Calculated properties

According to HSE, the N–Ca complex (NO–CaAl) in alpha-Al2O3 (R-3c) (charge -1, spin 1/2, about C1 symmetry, nucleus: Al with 1 N at 1.86 Å and 5 O at 1.87 to 2.01 Å, 1.86 Å from the atom with the most spin) has a quadrupole coupling eQVzz/h of ²⁷Al of -9.43 MHz, a field-gradient asymmetry η of 0.24, a net spin on the atom (in its Voronoi cell) of 0.000 electrons, a net s spin on the atom (in its PAW sphere) of -0.004 electrons, a net p spin on the atom (in its PAW sphere) of -0.005 electrons and a net d spin on the atom (in its PAW sphere) of 0.002 electrons.

At the HSE level, the Ca–C complex (CaAl–CN) in Al1 N1 (charge -1, spin 1/2, about C3v symmetry, nucleus: Al with 4 N at 1.87 to 1.89 Å, 4.16 Å from the atom with the most spin, mean of 6 alike) (remark: the sign means little, as η is near 1) shows a quadrupole coupling eQVzz/h of ²⁷Al of 1.45 MHz and a field-gradient asymmetry η of 0.97.